DFT results

| Formula | System | Method | Remark | Result |
|---|---|---|---|---|
| Ge(111) with a full monolayer of atomic H in atop positions | ordered monolayer of the alkene C6H12 (Ge-H* + R-CH=CH2 → Ge-CH2CH2R*, R = butyl) | r2SCAN+rVV10 on rev-vdW-DF2 geometries | not checked against measurements; a small difference, which magnifies errors | reaction energy ΔEr per molecule inserted into the monolayer (from 3.61 to 4.81 molecules/nm², negative if downhill) -1.8 eV |
| bare tetragonal SrTiO3(001), SrO-ended | ordered monolayer of the phosphonic acid C4H11O3P (R-PO(OH)2 → RPO3H* + H*, R = butyl, H* on a surface anion) | rev-vdW-DF2 | not checked against measurements; a small difference, which magnifies errors; at one density or more, protons moved, so the layer isn't quite the equation's product; at one density or more, includes a rearrangement of the surface | reaction energy ΔEr per molecule inserted into the monolayer (from 2.20 to 3.30 molecules/nm², negative if downhill) -2.1 eV |
| bare GaN(10-10) | ordered monolayer of the thiol C10H5F17S (R-SH → RS* + H*, R = 1H,1H,2H,2H-perfluorodecyl, H* on a surface anion) | optB88-vdW on rev-vdW-DF2 geometries | not checked against measurements; a small difference, which magnifies errors | reaction energy ΔEr per molecule inserted into the monolayer (from 2.03 to 2.43 molecules/nm², negative if downhill) -3.7 eV; reaction energy ΔEr per molecule inserted into the monolayer (from 2.43 to 3.04 molecules/nm², negative if downhill) -4.0 eV |
| clean Pt(111) single-crystal surface | ordered monolayer of the phosphonic acid C11H25O3P (R-PO(OH)2 → RPO3H* + ½ H2, R = undecyl) | r2SCAN+rVV10 on rev-vdW-DF2 geometries | not checked against measurements; a small difference, which magnifies errors; at one density or more, includes a rearrangement of the surface | reaction energy ΔEr per molecule inserted into the monolayer (from 4.28 to 5.00 molecules/nm², negative if downhill) -2.4 eV |